DFT results

Within r2SCAN+rVV10, anatase TiO2 with 2 La for Ti and 1 W for Ti in 16 formula units (lowest arrangement found, stress-free) (remark: this method missed its lab check; the rutile cell is partly reconstructed; the rutile cell can't hold a distortion that may lower it; these methods wrongly put other TiO2 phases below rutile) is found to have a ΔE$_{tot}$ w.r.t. the rutile-type phase of -8.8 meV per formula unit. Within r2SCAN+rVV10, a surface N atom (bonded to H and Si, and to Al of the adsorbate; 0.1 Å below the adsorbate-free surface's top heavy atom) beside the adsorbed product of the step N-H* + AlMe2(OiPr) → N-AlMe(OiPr)* + CH4 on (101) facet of SiO$_{2}$ in the α-cristobalite phase capped with 4.9 NH$_{2}$ per nm² (0.61 nm⁻² coverage) (remark: one of several forms of this termination; the surface is metastable, as it has a lower form; the product may have lower forms) is found to have a bond distance R(N–H) of 1.01 Å, a bond distance R(N–Si) of 1.68 Å and a N–Al(ads) bond length of 1.83 Å. Within LC-ωPBE-D3(BJ)/SMD//B3LYP-D4, the hydrolytic Si–N bond cleavage in the silicon nitride model cluster Si(NHSiH$_{3}$)$_{2}$F–NHSiH$_{3}$ by water with CH₃COOH assistance in the aqueous phase (3 added explicit waters, c(etchant) = 1 mol/L, along the associative path) (remark: this method missed its lab check) is found to have a G$_{rel}$ of the 4th TS (Si–N bond-breaking step, 25 °C, separated reactants as reference) of 19.8 kJ/mol and a free energy of the product complex with respect to the isolated reactants at 25 °C of -7.9 kJ/mol. Within LAK on r2SCAN geometries, an In atom (neighbours O at 2.08, 2.10, 2.23, 2.26 and 2.28 Å; nearest metal Zn at 3.03 Å; 6.22 Å from the defect) at an O vacancy holding one H (charge 0; as H on metal; the missing O was bonded to 1 Ga and 2 Zn; nearest metals Ga at 1.9 Å, Zn at 1.9 Å, Zn at 2.2 Å, Zn at 3.4 Å and Ga at 3.8 Å) in amorphous InGaZnO$_{4}$ (remark: a learned potential made the glass; it may ionize in a larger cell; this form is never the stable one in HSE06) is found to have a s-orbital spin population in the atom's PAW sphere of 0.002 electrons, a n$_{p}$↑ − n$_{p}$↓ within the atomic PAW sphere of 0.000 electrons and a d spin density integrated over the atom's PAW sphere of 0.000 electrons. The reaction O-H* + Ni(acac)2 → O-Ni(acac)* + Hacac (first ligand exchange) on hydroxylated α-Al2O3(0001), with 15.3 bridging OH per nm² (1.37 nm² cell) was studied in r2SCAN+rVV10, where its d_Ni-O (new bond, final state) equals 1.95 Å. Within r2SCAN+rVV10//rev-vdW-DF2, the reaction Ru(cymene)(tmm)* → Ru(CH2C(CH)CH2)(cymene)* + H* on Ru(0001) precovered with 1.9 tmm per nm² (1.59 nm² cell, cymene: p-cymene, tmm: trimethylenemethane) (remark: the same calculation in rev-vdW-DF2 missed its lab check on clean surfaces' barriers; the barrier may be too low, as DFT didn't follow the whole path) is found to have a forward activation barrier from the adsorbed reactant of 0.22 eV. Ba on Al's site in zinc-blende AlP (space group F-43m) (with the pure elements as reservoirs) was studied in rev-vdW-DF2 with HSE06 band edges (remark: not converged with the cell's size; not checked against measurements), where its formation energy ΔE$_{f}$ with the Fermi level at the center of the bandgap equals 2.43 eV and its ground-state defect charge for E$_{F}$ − E$_{V}$ = E$_{g}$/2 equals 0.00 e. Within r2SCAN+rVV10//rev-vdW-DF2, CH2CH2OH adsorbed on Mo(110) precovered with 1.7 C6H6 per nm² (1.75 nm² cell) (remark: the same calculation in rev-vdW-DF2 missed its lab check on clean surfaces; the clean surface was searched harder than the layer; the clean surface's cell may differ in width) is found to have a change in adsorbate binding energy from the clean surface (positive = weakened, negative = strengthened) of 0.29 eV. atomic N adsorbed on bare Au(111) (coverage 0.86 per nm²) was studied in RPBE (remark: the real surface's reconstruction is left out), where its shortest adsorbate–surface N–Au distance equals 2.06 Å. NbF$_{5}$* → NbF$_{4}$* + F* over Si-terminated NbSi$_{2}$(10$\bar{1}$2) in the presence of 3.3 N(CH$_{3}$)$_{2}$ per nm² (lateral cell area: 1.53 nm²) was studied in harmonic transition-state theory on rev-vdW-DF2 (remark: this method missed its lab check on clean surfaces' barriers; the surface itself rearranges; an adsorbed state may be short-lived; the search may have missed a lower arrangement of the layer; may be too fast, as any rise to the separated fragments isn't counted), where its log10 of the forward rate constant in s⁻¹ at 200 °C equals 12.5, its log10 of the forward rate constant in s⁻¹ at 300 °C equals 12.5 and its log10 of the forward rate constant in s⁻¹ at 400 °C equals 12.5. V impurity in nickel silicide NiSi (space group Pnma) (chemical-potential range limited by precipitation of the pure elements or by vacancies forming spontaneously, without other compounds as competing phases) was studied in PBEsol on r2SCAN geometries (remark: not checked against measurements), where its Ni-rich equilibrium activation enthalpy of interstitial diffusion, with its most stable site as the zero of energy equals 3.54 eV and its Si-rich equilibrium activation enthalpy of interstitial diffusion, with its most stable site as the zero of energy equals 4.14 eV. Within HISS + transition-state theory with a kT/h prefactor, an O vacancy near the interface of SiO$_{2}$ deposited on the polar faces of GaN (2.8 Å into the amorphous SiO2 from interface 2, the N face, (000-1), of GaN against SiO2, total charge 0, reaction: Si-Si + H2 → Si-H + H-Si) (remark: one path at one site in one model; not checked against measurements) is found to have a log10(k$_{f}$/s⁻¹) with zero-point energy correction at 125 °C of -1.5, a log10(k$_{f}$/s⁻¹) with zero-point energy correction at 400 °C of 4.6, a base-10 logarithm of the reverse rate constant (s⁻¹) including zero-point energy at 125 °C of -27.2 and a base-10 logarithm of the reverse rate constant (s⁻¹) including zero-point energy at 400 °C of -10.6. one Hf-for-Si substitution 5.3 Å deep in ZrSi$_{2}$(021) with Si termination (axes c < a < b) was studied in rev-vdW-DF2 (remark: this method missed its lab check on pure metals), where its substitution energy of Hf for Si relative to bulk Hf and bulk Si equals 2.23 eV. An O atom (bonded to 1 In and 3 Zn; 3.92 Å from the defect) at interstitial H (charge -1; as a hydroxyl; nearest metals Zn at 2.5 Å, Zn at 2.7 Å, In at 2.8 Å, In at 2.8 Å and In at 2.9 Å) in indium zinc oxide (amorphous, 5 In per 1 Zn) was studied in r2SCAN (remark: such values missed their lab check; a learned potential made the glass; it may ionize in a larger cell; metals trap two of the electrons, and in HSE06 such forms are almost never as stable as charge +1), where its ¹⁷O quadrupole coupling constant (C_Q) equals 2.74 MHz and its asymmetry η$_{Q}$ of the quadrupole coupling tensor equals 0.86. MgZnO2 (Pmc21) with In on 6.25% of the Mg sites (1.3×10²¹ cm⁻³) (ordered alloy, periodic array of neutral dopants, at the undoped r2SCAN lattice, no spin-orbit coupling) was studied in LAK on r2SCAN geometries (remark: not checked against measurements), where its Fermi velocity relative to that of the undoped band, corrected for supercell zone folding equals 0.93, its unfolded spectral weight at the Fermi level equals 74 %, its site-projected band weight on In (Fermi surface) equals 20 % and its replaced-atom character of the undoped band at the Fermi surface equals 0.6 %. Within r2SCAN, an O atom (bonded to 2 In and 2 Zn; to 3 In and 2 Zn without the defect; 2.79 Å from the defect) at an O vacancy with one H 3.4 Å away (charge -1; as H on metal; the missing O was bonded to 3 In and 1 Zn; the metals nearest to the vacant site are In at 1.7 Å, Zn at 2.0 Å, Zn at 2.2 Å, Zn at 2.7 Å and Zn at 3.0 Å) in amorphous In-Zn oxide (In:Zn = 1:3) (remark: such values missed their lab check; a learned potential made the glass; it may ionize in a larger cell; metals trap two of the electrons, and in HSE06 such forms are almost never as stable as charge +1) is found to have a ¹⁷O quadrupole coupling constant (C_Q) of 2.88 MHz and an asymmetry η$_{Q}$ of the quadrupole coupling tensor of 0.64. the aqueous cleavage of the In-O bond of In(OH)2(H2O)-OSi(OH)3 (a cluster model of a silicate of In) by HF2⁻ (3 further explicit waters, etchant at 1 mol/L, a path on which the metal first binds the new group) was studied in ωB97M-V/SMD//B3LYP-D4 (remark: this method missed its lab check; includes the metal's uptake of water; the metal may hold too few waters; forms with a further bridge, which can be much lower, were left out), where its electronic energy of the third intermediate relative to the separated reactants, with the bond whole and a new group other than water on the metal equals -130.3 kJ/mol, its electronic energy of the fourth transition state (In–O bond breaking) with respect to the isolated reactants equals -119.9 kJ/mol and its electronic energy of the product complex relative to the isolated reactants equals -139.5 kJ/mol. the surface reaction HCHO_ads → HCO_ads + H_ads on Rh(111) with 3.0 × 10¹⁴ cm⁻² of preadsorbed CH$_{2}$CHCH$_{2}$ (lateral cell area: 1.01 nm²) was studied in r2SCAN+rVV10//rev-vdW-DF2 (remark: the same calculation in rev-vdW-DF2 missed its lab check on clean surfaces' barriers; any barrier to entering the layer is left out; the slab's lower magnetic state isn't used), where its energy of the activated complex relative to the reactant in the gas phase equals -1.34 eV. Ir(100) with one top-layer Ir atom replaced by Nb was studied in rev-vdW-DF2 (remark: this method missed its lab check on pure metals; the real surface reconstructs, unlike this one), where its substitution energy of Nb for Ir relative to bulk Nb and bulk Ir equals -1.66 eV and its E$_{segr}$ from a like site at 3.8 Å depth to this site (negative if exothermic) equals 0.09 eV. The reaction Si-H* + Sn(iPr)(NMe2)3 → Si-Sn(iPr)(NMe2)2* + HNMe2 (ligand exchange on a hydrogen-ended surface) on Si(100)-(2×1), with one H on each dimer atom (1.18 nm² cell) was studied in r2SCAN+rVV10, where its d_Sn–Si (newly formed bond, final state) equals 2.62 Å. The etch step (*Ge)(*GeF)(*Si)SiF + F(g) → (*Ge)(*GeF)SiF2 + *Si• (F• breaking the Si-Si back bond) on Si$_{0.5}$Ge$_{0.5}$(100) 2×1 with a single F bonded to each dimer atom (bonded neighbors of one Si in the initial state: F (1.59 Å), Si (2.36 Å), Ge (2.39 Å), Ge (2.47 Å), lateral cell area 1.22 nm²) was studied in r2SCAN+rVV10 (remark: a structure isn't fully relaxed; its electronic state is in doubt; one random arrangement of the alloy), where its bond distance of the new Si–F bond in the final state equals 1.61 Å. A Rh substitutional on Zr in monoclinic ZrO$_{2}$ (charge -2, spin 1/2, about C1 symmetry, nucleus: O with 3 Zr at 2.08 to 2.16 Å, 2.56 Å from the atom with the most spin) was studied in r2SCAN on HSE06 geometries (remark: this charge is never the stable one; in a test radical the isotropic part was over 25% off the all-electron value), where its isotropic ¹⁷O HFCC equals -38.6 MHz and its A$_{dip}$(¹⁷O) (A∥ = A$_{iso}$ + 2A_dip) equals -4.65 MHz. Antisite disorder in Ni3Al (space group Pm-3m) (long-range order parameter 0.74, where 1 is ordered and 0 random, begun with parallel moments) was studied in r2SCAN on PBEsol geometries (remark: any ferromagnetism of this host is weak, and may not be real; this functional tends to overestimate metals' moments), where its average local moment magnitude equals 0.23 μB and its maximum absolute atomic magnetic moment equals 0.86 μB. Within RPBE on rescaled r2SCAN geometries, a free-standing 0.46 nm diameter [110] nanowire of Nb3Al (space group Pm-3n) (7 atoms per repeat, as Al2Nb5) (remark: not checked against measurements) is found to have an E − E$_{bulk}$ per atom (0 K, μ of excess atoms set to that of metallic Al) of 2.003 eV/atom and an E$_{excess}$/A$_{nominal}$ at 0 K (surplus atoms vs. metallic Al) of 2.07 J m-2.